Computed values

We ran r²SCAN on Pd segregant at the coincidence interface between Mo(110) and β-Si$_{3}$N$_{4}$(0001) (areal solute density 1/1.05 nm⁻², commensurate 15:2 surface cells, θ = 19.5°, ε(Si$_{3}$N$_{4}$) = 3.6%, 1.5%) (remark: not checked against measurements; an idealized interface, with no sites tried inside the Si3N4; the fracture surfaces are metastable) and found that its E$_{seg}$,FS (solute, bulk Mo substitutional site to Mo fracture surface, negative if bound) is -1.36 eV.
We ran r²SCAN on hafnium at the Σ13 (510)[001] symmetric tilt boundary of body-centered cubic Mo (area per solute atom of 0.76 nm²) (remark: not checked against measurements) and found that its ΔE$_{seg}$,FS from substitutional bulk Mo, minimum-energy site on either fracture surface, negative if bound is -0.86 eV.